[HSE06 on r²SCAN geometries] amorphous InGaZnO4, Zn atom (bonded to 5 O; to 4 O without the defect; 3.74 Å from the defect) at an O vacancy (charge +2; the missing O was bonded to 1 In and 2 Ga; nearest metals Ga at 1.9 Å, Ga at 2.2 Å, In at 2.3 Å, Zn at 2.8 Å and Zn at 2.9 Å) (remark: such values missed their lab check; a learned potential made the glass): C_Q(⁶⁷Zn) = 8.2 MHz